With MACE-MPA-0+D3(BJ) (machine-learned potential), we obtain for In3Al2AsSb4 (C2) (remark: without LO-TO splitting) a highest Γ-point phonon frequency of 329 cm⁻¹.